LiScIn<sub>4</sub>S<sub>8</sub> [R3m]
functional: r2SCAN + spin-orbit coupling
spin-orbit-induced spin splitting in the valence band: 0.00 meV
spin-splitting energy ΔE (CB): 0.00 meV

Sc<sub>2</sub>Ni<sub>6</sub>C [P4/mmm]
functional: r2SCAN
plasma frequency: 2.76 eV
RMS Fermi velocity: 2.36 ×10⁵ m/s
resistivity–mean free path product (ρλ): 16.6 ×10⁻¹⁶ Ω m²
lowest free-carrier plasma energy: 2.10 eV
highest plasma frequency ω<sub>p</sub> in any direction: 3.04 eV
ρλ product along the best axis: 13.8 ×10⁻¹⁶ Ω m²

BiGaO<sub>3</sub> [P2<sub>1</sub>/c]
functional: r2SCAN
electron band mass: 1.50 mₑ

TlBa<sub>2</sub>PuO<sub>6</sub> [C2/m]
functional: r2SCAN+U
shortest Pu–O bond length: 2.00 Å
shortest Tl–O bond length: 2.64 Å
shortest Ba–O bond length: 2.67 Å

CuCr4TiSe8 [F-43m]
functional: r2SCAN
Fermi-level DOS projected onto Cu 3d orbitals (per eV per Cu atom): 0.077
Fermi-level DOS projected onto Cr 3d orbitals (per eV per Cr atom): 0.24
Fermi-level DOS projected onto Ti 3d orbitals (per eV per Ti atom): 3.19
Fermi-level DOS projected onto Se 4p orbitals (per eV per Se atom): 0.14

Ba2MgAl2As4 [C2/m]
functional: r2SCAN+rVV10
single-crystal elastic constant C44: 26.0 GPa
single-crystal elastic constant C55: 31.7 GPa
single-crystal elastic constant C66: 26.2 GPa
single-crystal elastic constant C15: -2.3 GPa
single-crystal elastic constant C25: 2.5 GPa
single-crystal elastic constant C35: 4.9 GPa

TaNiPtCu [I-4m2]
functional: r2SCAN
color coordinate L*: 79
CIELAB a* (+ red, − green): -1
yellowness (b*): 3
CIE 1976 a,b chroma: 4

ruthenium tetracarbonyl [Ibam]
functional: r2SCAN+rVV10 shifted to the HSE06 gap
long-wavelength index of refraction: 2.07
optical dielectric constant: 4.29
RI at 589 nm: 2.21
birefringence in the long-wavelength limit: 0.077
double refraction for 589 nm light: 0.067
Abbe no.: 9.1

VFeRu [P-3m1]
functional: r2SCAN
3d orbital population per V atom (occupied states): 3.9
occupied V 3d band centre relative to E<sub>F</sub>: -2.47 eV
3d orbital population per Fe atom (occupied states): 6.6
occupied Fe 3d band centre relative to E<sub>F</sub>: -3.02 eV
4d orbital population per Ru atom (occupied states): 7.4
occupied Ru 4d band centre relative to E<sub>F</sub>: -3.29 eV

HfNi<sub>2</sub>B<sub>2</sub> [I4/mmm]
functional: r2SCAN
spectral reflectance R(λ) at 450 nm: 46 %
spectral reflectance R(λ) at 550 nm: 56 %
spectral reflectance R(λ) at 633 nm: 62 %
spectral reflectance R(λ) at 650 nm: 63 %

MgCuIn<sub>2</sub> [Cmcm]
functional: r2SCAN
Fermi-level DOS projected onto Cu 3d orbitals (per eV per Cu atom): 0.043
Fermi-level DOS projected onto In 5s orbitals (per eV per In atom): 0.066
Fermi-level DOS projected onto In 5p orbitals (per eV per In atom): 0.27

Mg<sub>2</sub>Rh<sub>3</sub>Al [Cmmm]
functional: r2SCAN
⟨V<sub>Bader</sub>⟩(Mg): 5.0 Å3
⟨V<sub>Bader</sub>⟩(Rh): 23.0 Å3
⟨V<sub>Bader</sub>⟩(Al): 5.9 Å3

Pd<sub>2</sub>AuZn<sub>9</sub> [P4/mmm]
functional: r2SCAN
width of the photon-energy range with hyperbolic dispersion: 0.00 eV
average interband ε₂ between 800 and 2500 nm: 17

SrAg<sub>6</sub>Zn<sub>2</sub> [P4/mmm]
functional: r2SCAN
ε<sub>2</sub>^inter(0.5 eV): 154
ε<sub>2</sub>^inter(0.75 eV): 61
ε<sub>2</sub>^inter(1 eV): 40
ε<sub>2</sub>^inter(1.25 eV): 21
ε<sub>2</sub>^inter(1.5 eV): 15
ε<sub>2</sub>^inter(2 eV): 7.3

K2BiAlTe4 [I-42m]
functional: r2SCAN+rVV10
atomic volume: 34 Å³/atom

barium sulfite [P2<sub>1</sub>/m]
functional: r2SCAN shifted to the HSE06 gap
direct-transition absorption onset at α = 1 × 10⁴ cm⁻¹: 5.94 eV
calculated absorption onset relative to the band gap: 0.09 eV
direct-transition absorption onset at α = 10 × 10⁴ cm⁻¹: 6.55 eV
direct contribution to the absorption coefficient at 589 nm: 0.00 per μm
photovoltaic efficiency limit of a 0.5 μm film from direct optical transitions: 0.0 %